Simulation summary

With GGA-PBEsol, we obtain for CoCs2Se2 [Ibam] (+1.6% biaxial strain in the (100) plane) (remark: not the ground state) a total magnetic moment per atom of 0.60 μB per atom.
With r²SCAN, we obtain for V3NiLi2O10 [Pm] a total magnetic moment per atom of 0.19 μB per atom.
Calculations on CrLi2F6 [P42/mnm] (+1% uniaxial strain along [001], other dimensions held) with GGA-PBEsol yield a total magnetic moment per atom of 0.22 μB per atom.
Calculations on cubic double perovskite MoNiSr2O6 with GGA-PBEsol yield a total magnetic moment per atom of 0.20 μB per atom.